Calculated properties

| compound | space group | case | theory | remark | average transverse strain [%] |
|---|---|---|---|---|---|
| N1 O1 Zr4 | I4_1md | -1% uniaxial strain along [001] | DFT-r2SCAN | - | 0.220 |
| famatinite Cu3SbS4 | - | -1.6% uniaxial strain along [110] | DFT-r2SCAN | - | 0.511 |
| Fe2Co3Cu3 | P-4m2 | -1% uniaxial strain along [110] | DFT-PBEsol | - | 0.297 |
| Al1 Co3 Ru3 | R3m | -3.6% uniaxial strain along [0001] | DFT-PBEsol | not the ground state | 0.970 |